According to r²SCAN, TiIr3Ga2 in No. 65 has a resistivity times mean free path along worst axis of 158 ×10⁻¹⁶ Ω m² and a spin polarisation of current of 53 %.

According to r²SCAN, MgCuAu14 in No. 123 has a states at the Fermi level per eV per atom of its element (Cu 3d) of 0.076 and a states at the Fermi level per eV per atom of its element (Au 5d) of 0.083.

According to HSE06, NaEuIrH6 in F-43m has a theoretical band gap of 1.89 eV.

According to r²SCAN, Sc5TiIr6 in No. 71 has a reflectance (450 nm) of 37 %, a reflectance (550 nm) of 46 %, a reflectance (633 nm) of 55 % and a reflectance (650 nm) of 57 %.

At the r²SCAN level, MgIn3 in No. 139 shows a volume of 24.3 Å³ per atom.

At the r²SCAN level, ZnIn2Sn in No. 123 shows a resistivity times mean free path along worst axis of 8.00 ×10⁻¹⁶ Ω m².

According to r²SCAN, MgInGa in No. 189 has an interband ε2 (0.5 eV) of 79, an interband ε2 (0.75 eV) of 82, an interband ε2 (1 eV) of 84, an interband ε2 (1.25 eV) of 78, an interband ε2 (1.5 eV) of 67 and an interband ε2 (2 eV) of 32.

At the r²SCAN level, CrUS3 in No. 62 shows a colour CIELAB (L*) of 57, a colour CIELAB (a*) of 2, a colour CIELAB (b*) of -5 and a colour CIELAB (C*) of 5.